Computed values

* (110) CuCl, top Cu atom (originally bonded to 3 Cl) carrying 1 OiPr (the surface has 1 Cl fewer), 1.60 nm² cell: r2SCAN+rVV10 (remark: the whole slab distorted, so it may not be the real surface) q_Bader(Cu) 0.64 e, summed ligand Bader charge -0.58 e, Δz(Cu), outward positive -0.27 Å, shortest surface bond of the Cu atom 2.14 Å, number of surface atoms still bonded to the Cu atom 1